amorphous gallium zinc oxide with an atomic Ga:Zn ratio of 2:1, Ga atom (bonded to 5 O; 4.00 Å from the defect) at interstitial H (charge -1; as a hydroxyl; nearest metals Zn at 2.3 Å, Ga at 2.4 Å, Ga at 2.5 Å, Zn at 2.6 Å and Ga at 3.3 Å); DFT-r2SCAN (remark: such values missed their lab check; a learned potential made the glass; it may ionize in a larger cell; metals trap two of the electrons); nuclear quadrupole coupling constant C_Q of ⁷¹Ga 9.9 MHz; quadrupolar asymmetry parameter η_Q 0.57